Simulation summary

According to rev-vdW-DF2, AlGaB2N3Sb (space group R3m) (1 + 1 superlattice) has a calculated E_gap of 0.0 eV.
According to hybrid DFT (HSE06), Ca2Mg4Se3S3 (space group P2/m) (1 + 1 superlattice) has a calculated E_gap of 3.6 eV.
According to optB88-vdW, SrCoPdGa (space group No. 25) (m/n superlattice, m = 1, n = 1) has a D(E) averaged from about 0.4 eV below to about 0.4 eV above EF of 0.790 states/eV per atom, a spin polarization near the Fermi level of -48.63 % and a largest on-site spin moment of 1.114 μB.
According to DFT (r2SCAN), BaTaO3 (space group Pm-3m) has a D(E) averaged from about 0.4 eV below to about 0.4 eV above EF of 0.234 states/eV per atom.